Simulation summary

4H-SiC, Cu_{Si} defect, 4H polytype, charge +1, spin 1, on the hexagonal site of Si, about C1 symmetry, nucleus: C with 4 Si at 1.88 to 1.89 Å, 2.98 Å from the atom with the most spin by PBEsol on HSE06 geometries => isotropic ¹³C hyperfine coupling a 4.37 MHz, axial ¹³C hyperfine coupling b (A∥ = a + 2b) 2.30 MHz, net spin on the atom (in its Voronoi cell) 0.042 electrons
cubic diamond (C), Cu_{C} defect, charge -1, spin 1, about C2v symmetry, nucleus: C with 4 C at 1.53 to 1.55 Å, 3.97 Å from the atom with the most spin, mean of 4 alike by PBEsol on HSE06 geometries => isotropic ¹³C hyperfine coupling a 11.8 MHz, axial ¹³C hyperfine coupling b (A∥ = a + 2b) 1.75 MHz, net spin on the atom (in its Voronoi cell) 0.026 electrons
w-AlN, C_{Al} defect, charge -2, spin 1/2, about Cs symmetry, nucleus: C with 2 N at 1.53 Å and 2 Al at 2.13 Å, part of the defect and with the most spin by DD-PBE0 on HSE06 geometries (remark: this charge is never the stable one) => isotropic ¹³C hyperfine coupling a 255 MHz, axial ¹³C hyperfine coupling b (A∥ = a + 2b) 72.1 MHz, net spin on the atom (in its Voronoi cell) 0.695 electrons
α-quartz SiO2 (P3221), C on O's site next to Sn on Si's site, charge -1, spin 1/2, about C1 symmetry, nucleus: C with 1 Si at 1.78 Å and 1 Sn at 2.02 Å, part of the defect and with the most spin by PBEsol on HSE06 geometries => isotropic ¹³C hyperfine coupling a 48.5 MHz, axial ¹³C hyperfine coupling b (A∥ = a + 2b) 63.7 MHz, net spin on the atom (in its Voronoi cell) 0.804 electrons
β-Si3N4 (No. 176), H_{i}–C_{Si} center, charge 0, spin 1/2, about Cs symmetry, nucleus: C with 3 N at 1.44 to 1.47 Å, part of the defect and with the most spin by HSE06 (remark: this charge is never the stable one) => isotropic ¹³C hyperfine coupling a 245 MHz, axial ¹³C hyperfine coupling b (A∥ = a + 2b) 70.8 MHz, net spin on the atom (in its Voronoi cell) 0.615 electrons, net s spin on the atom (in its PAW sphere) 0.045 electrons, net p spin on the atom (in its PAW sphere) 0.364 electrons
monoclinic ZrO2, C_{O} defect, charge -1, spin 1/2, on the O site with 4 Zr at a mean 2.21 Å, about C1 symmetry, nucleus: C with 4 Zr at 2.17 to 2.28 Å, part of the defect and with the most spin by DD-PBE0 on HSE06 geometries (remark: this charge is never the stable one) => isotropic ¹³C hyperfine coupling a 21.3 MHz, axial ¹³C hyperfine coupling b (A∥ = a + 2b) 57.9 MHz, net spin on the atom (in its Voronoi cell) 0.689 electrons
diamond cubic Si (No. 227), C_{i}–Ge_{Si} center, charge +1, spin 1/2, about Cs symmetry, nucleus: C with 3 Si at 1.77 to 1.85 Å, part of the defect and with the most spin by PBEsol on HSE06 geometries (remark: sensitive to the k-mesh; rough, as it's sensitive to the k-mesh) => isotropic ¹³C hyperfine coupling a 15.2 MHz, axial ¹³C hyperfine coupling b (A∥ = a + 2b) 16.6 MHz
HfZrO4 (No. 7), C_{O} defect, polar orthorhombic phase, Hf and Zr in alternate (001) planes, charge +1, spin 1/2, on the O site with 2 Hf and 2 Zr at a mean 2.19 Å, about C1 symmetry, nucleus: C with 1 O at 1.43 Å, 2 Zr at 2.23 to 2.26 Å and 2 Hf at 2.36 to 2.53 Å, part of the defect and with the most spin by HSE06 (remark: this charge is never the stable one) => isotropic ¹³C hyperfine coupling a 54.4 MHz, axial ¹³C hyperfine coupling b (A∥ = a + 2b) 62.3 MHz, net spin on the atom (in its Voronoi cell) 0.644 electrons, net s spin on the atom (in its PAW sphere) 0.019 electrons, net p spin on the atom (in its PAW sphere) 0.336 electrons
monoclinic HfO2 (P21/c), C on O's site next to C on O's site, charge -1, spin 1/2, on the O site with 4 Hf at a mean 2.20 Å and the O site with 3 Hf at a mean 2.08 Å, about C1 symmetry, nucleus: C with 1 C at 1.47 Å and 4 Hf at 2.12 to 2.35 Å, part of the defect, 1.47 Å from the atom with the most spin by PBEsol on HSE06 geometries => isotropic ¹³C hyperfine coupling a -1.34 MHz, axial ¹³C hyperfine coupling b (A∥ = a + 2b) 16.5 MHz, net spin on the atom (in its Voronoi cell) 0.203 electrons